First-principles data

Within transition-state theory on HSE06-D3(BJ)//r2SCAN+rVV10, the reaction O-H* + AlMe3 → O-AlMe2* + CH4 (AlMe3 = trimethylaluminium) on amorphous Al2O3 with 7.2 OH per 100 Å² of surface (A = 1.11 nm², P = 10 Pa) (remark: r2SCAN+rVV10 missed its lab check on sticking probabilities; a lower path may exist; one patch of a glass that a learned potential made; the slab has a lower form) is found to have a log10 of the reverse rate constant in s⁻¹ (250 °C) of -7.9 and a log10 of the reaction probability per collision (250 °C) of 0.0.
The reaction [C5H9O2]* + Hf(NMe2)4 → NMe2* + [C5H9O2]Hf(NMe2)3* (Hf(NMe2)4 = tetrakis(dimethylamido)hafnium) at a full inhibitor layer of pivalic acid (bound by tBuCOOH + OH* → C5H9O2* + H2O; 3.3 per nm²) on amorphous HfO2 with 6.7 OH per 100 Å² of surface (A = 1.19 nm², P = 10 Pa) was studied in transition-state theory on HSE06-D3(BJ)//r2SCAN+rVV10 (remark: not checked against measurements; a chelated product may be lower; a higher saddle may lie on the way; a product has no bond to the surface, and might desorb; an unconfirmed saddle; one patch of a glass that a learned potential made; with estimated vibrations), where its log10 of the reverse rate constant in s⁻¹ (250 °C) equals 2.1.
Within transition-state theory on optB88-vdW//r2SCAN+rVV10, the reaction Mo(PhEt)2 → Mo(PhEt)* + PhEt* (Mo(PhEt)2 = bis(ethylbenzene)molybdenum) at a full inhibitor layer of bis(dimethylamino)dimethylsilane (bound by SiMe2(NMe2)2 → SiC4H12N* + C2H6N*; 1.1 per nm²), less one molecule per cell, on bare TiN(100) (1.78 nm² cell, gas at 10 Pa) (remark: not checked against measurements; from a constrained structure, not a true saddle; with estimated vibrations) is found to have a log10 of the reverse rate constant in s⁻¹ (250 °C) of 2.2.
The reaction HfCl4 → HfCl3* + Cl* at a full inhibitor layer of methanethiol (bound by MeSH → CH3S* + ½ H2; 8.1 per nm²), less one molecule per cell, on bare W(110) slab (A = 1.48 nm², P = 10 Pa) was studied in transition-state theory on rev-vdW-DF2//r2SCAN+rVV10 (remark: not checked against measurements; a higher saddle may lie on the way; a lower path may exist; a product has no bond to the surface, and might desorb; an unconfirmed saddle; other bonds change too; the inhibitors move aside, over an unknown barrier; the reference layer relaxed to a lower form; with estimated vibrations), where its log10 of the reverse rate constant in s⁻¹ (250 °C) equals 11.6.
Within transition-state theory on HSE06-D3(BJ)//r2SCAN+rVV10, the reaction O-H* + Si(nPr)(OMe)3 → O-Si(nPr)(OMe)2* + MeOH (Si(nPr)(OMe)3 = trimethoxy(propyl)silane) on hydroxylated m-ZrO2(-111) with 4.5 bridging OH/nm² (A = 1.33 nm², P = 10 Pa) (remark: r2SCAN+rVV10 missed its lab check on sticking probabilities) is found to have a log10 of the reverse rate constant in s⁻¹ (250 °C) of 7.9 and a log10 of the reaction probability per collision (250 °C) of 0.0.
The reaction N-H* + WF6 → N-WF5* + HF on amorphous Si3N4 with surface densities of 4.3 NH2 and 4.3 NH per nm² (A = 1.16 nm², P = 10 Pa) was studied in transition-state theory on rev-vdW-DF2//r2SCAN+rVV10 (remark: this method missed its lab check on sticking probabilities; its edge-sharing tetrahedra may be unusually reactive; one patch of a glass that a learned potential made; the saddle may be that of another motion; the slab has a lower form), where its log10 of the reverse rate constant in s⁻¹ (250 °C) equals 12.3 and its log10 of the reaction probability per collision (250 °C) equals -0.7.
The reaction Hf(NO3)4 → HfN4O12* (with its ring open) at a full inhibitor layer of acetylacetone (enol) (bound by Hacac → C5H7O2* + ½ H2; 2.5 per nm²), less one molecule per cell, on bare Ru(0001) (1.57 nm² cell, gas at 10 Pa) was studied in transition-state theory on optB88-vdW//r2SCAN+rVV10 (remark: not checked against measurements; other bonds change too; with estimated vibrations), where its log10 of the reverse rate constant in s⁻¹ (250 °C) equals 0.4 and its log10 of the reaction probability per collision (250 °C) equals 0.0.
The reaction C4H7O* → C3H7* + CO* at a full inhibitor layer of butanal (bound by butanal → C4H7O* + H*; 3.8 per nm²) on clean (001) surface of C54-TiSi2 (simulation cell cross-section 1.57 nm²) was studied in transition-state theory on optB88-vdW//r2SCAN+rVV10 (remark: r2SCAN+rVV10 missed its lab check on layers' densities and losses; the products may lie far above their lowest places; the slab has a lower form), where its log10 of the reverse rate constant in s⁻¹ (250 °C) equals 11.7.
Within transition-state theory on ωB97M-V//r2SCAN+rVV10, the reaction O-H* + Hf(OtBu)4 → O-Hf(OtBu)3* + tBuOH (Hf(OtBu)4 = tetrakis(tert-butoxo)hafnium) at a full inhibitor layer of trimethoxy(propyl)silane (bound by Si(nPr)(OMe)3 + H* → SiC5H13O2* + CH4O; 2.8 per nm²), less one molecule per cell, on amorphous SiO2 with 4.1 OH per nm² (1.45 nm² cell, gas at 10 Pa) (remark: not checked against measurements; one patch of a glass that a learned potential made; the slab has a lower form; with estimated vibrations) is found to have a log10 of the reverse rate constant in s⁻¹ (250 °C) of 9.2 and a log10 of the reaction probability per collision (250 °C) of -15.9.
Within transition-state theory on optB88-vdW//r2SCAN+rVV10, the reaction C4H9S* + H2 → BuSH + H* at a full inhibitor layer of butanethiol (bound by BuSH → C4H9S* + ½ H2; 6.1 per nm²) on bare Cu(111) slab (A = 1.48 nm², P = 10 Pa) (remark: r2SCAN+rVV10 missed its lab check on layers' densities and losses; a higher saddle may lie on the way) is found to have a log10 of the reverse rate constant in s⁻¹ (250 °C) of 9.7 and a log10 of the reaction probability per collision (250 °C) of -13.8.
Within transition-state theory on rev-vdW-DF2//r2SCAN+rVV10, the reaction C4H7O* → C3H7* + CO* at a full inhibitor layer of butanoic acid (bound by nPrCOOH → C4H7O* + O* + ½ H2; 3.9 per nm²) on bare Mo(110) slab (simulation cell cross-section 1.54 nm²) (remark: r2SCAN+rVV10 missed its lab check on layers' densities and losses; the products may lie far above their lowest places) is found to have a log10 of the reverse rate constant in s⁻¹ (250 °C) of 12.9.